DFT results

[r²SCAN] CaPdPtIn₂ (P4/nmm): L* (CIELAB colour) = 84, a* value = -2, b* = 12, chroma in the CIE L*a*b* colour space = 12